DFT results

We ran a learned potential (on structures that it relaxed and DFT didn't) on MgZr2N in R-3m (ion: Mg, by: vacancy, directions: 1) and found that its activation energy for magnesium migration by the vacancy mechanism along the most favourable path, from a machine-learned interatomic potential is 0.74 eV.